Simulation summary

| Compound | Symmetry | System | lab value | Functional | Result |
|---|---|---|---|---|---|
| AuSnF8 | P-1, triclinic | no spin | - | r²SCAN | mass density 5.46 g/cm^3; atomisation energy per atom 3.15 eV per atom |
| CsAuCl4 | I4/mcm, tetragonal | - | CsAuCl4 (monoclinic, C2/c): density = 4.118 g/cm³ | GGA-PBE | mass density 3.42 g/cm^3; formation energy ΔE_cp relative to the most competing phases 30 meV/atom; atomisation energy per atom 2.57 eV per atom |
| KCaAs | P6_3/mmc, hexagonal | - | - | optB86b-vdW | mass density 3.22 g/cm^3; formation energy ΔE_cp relative to the most competing phases 71 meV/atom |
| LiMnCrCl6 | P312, trigonal | - | - | r²SCAN | mass density 2.81 g/cm^3; formation energy ΔE_cp relative to the most competing phases 26 meV/atom; atomisation energy per atom 3.44 eV per atom |
| WFeC | Pnma | - | - | r²SCAN | mass density 13.41 g/cm^3; formation energy ΔE_cp relative to the most competing phases 337 meV/atom; atomisation energy per atom 6.53 eV per atom; density of states at the Fermi level 0.40 per eV per atom |
| H2TeO4 | P21/c | - | - | r2SCAN+rVV10 | mass density 4.87 g/cm^3; formation energy ΔE_cp relative to the most competing phases -5 meV/atom; atomisation energy per atom 3.71 eV per atom |
| GeAsTe | R-3m, rhombohedral | - | - | r2SCAN+D4 | mass density 5.89 g/cm^3; density of states at the Fermi level 0.057 per eV per atom |
| Yb2AgAuSb2 | P3m1, trigonal | no spin | - | r²SCAN | mass density 10.23 g/cm^3; atomisation energy per atom 3.41 eV per atom; density of states at the Fermi level 0.15 per eV per atom |
| Ru2Se3Br | R-3, rhombohedral | - | - | r²SCAN | mass density 7.85 g/cm^3; formation energy ΔE_cp relative to the most competing phases 127 meV/atom; atomisation energy per atom 3.95 eV per atom |
| CaLaCrO4 | Aem2, orthorhombic | - | - | GGA-PBE | mass density 5.42 g/cm^3; formation energy ΔE_cp relative to the most competing phases 29 meV/atom; atomisation energy per atom 6.05 eV per atom |
| RhPt2Al2 | P4/mmm, tetragonal | - | - | r²SCAN | mass density 12.92 g/cm^3; atomisation energy per atom 5.78 eV per atom; density of states at the Fermi level 0.247 per eV per atom |
| AlAsTe3 | P21/m | - | - | vdW-DF3-opt2 | mass density 5.11 g/cm^3; formation energy ΔE_cp relative to the most competing phases 42 meV/atom |